Calculated properties

According to DFT (r2SCAN), KSc4B6O2 in P-3m1 has a Wulff area fraction of the main facet family of 75 % and a Wulff shape elongation of 1.
According to r²SCAN+rVV10, Cu₂HgSnSe₃S in Cm (remark: 36% if the elements aren't told apart) has a Wulff area fraction of the main facet family of 21 %.
At the DFT (r2SCAN) level, Hf₆O₁₁S in P2₁/c (face: (6 1 -1)) shows a Wulff area fraction of the main facet family of 56 %, a flatness of the Wulff polyhedron of 2.58, a Wulff shape elongation of 1.13 and a sphericity of the Wulff shape of 0.75.
According to r²SCAN+rVV10, Cs₁₂Br₁₃ in C2/m has a Wulff area fraction of the main facet family of 48 % and a Wulff shape elongation of 1.12.
At the DFT (r2SCAN) level, Bi₂Hf₄N₃ in P3̄m1 shows a Wulff area fraction of the main facet family of 87 % and a Wulff shape elongation of 1.
According to DFT (r2SCAN), AgAl₂O₄ in P2₁/m has a Wulff area fraction of the main facet family of 68 % and a Wulff shape elongation of 1.02.
According to DFT (r2SCAN), RbHf₇N₈ in R3̄m has a Wulff area fraction of the main facet family of 79 %, a Wulff shape elongation of 1 and a sphericity of the Wulff shape of 0.50.
At the DFT (r2SCAN) level, La₆Th₂O₈Te₅ in I4/mmm (face: (1 0 4)) shows a Wulff area fraction of the main facet family of 85 %, a flatness of the Wulff polyhedron of 10.56 and a Wulff shape elongation of 1.
At the DFT (r2SCAN) level, YIr(CN)₄ in I4/m (face: (0 0 1)) shows a Wulff area fraction of the main facet family of 74 %, a flatness of the Wulff polyhedron of 8.84, a Wulff shape elongation of 1 and a contribution of {001} to the surface area of the equilibrium crystal shape (ECS) of 74 %.
According to DFT (r2SCAN), RbSc₄Zr₃N₈ in R3̄m (face: (1 0 13)) has a Wulff area fraction of the main facet family of 61 % and a Wulff shape elongation of 1.
According to r²SCAN+rVV10, BaAuC6 in Immm has a Wulff area fraction of the main facet family of 73 %, an area-weighted mean surface energy from the Wulff construction of 0.77 J/m2, a ΔEf (5 nm particle) of -0.047 eV per atom and a sphericity of the Wulff shape of 0.58.
At the DFT (r2SCAN) level, AgAl₄O₇ in C2/m shows a Wulff area fraction of the main facet family of 67 % and a flatness of the Wulff polyhedron of 3.38.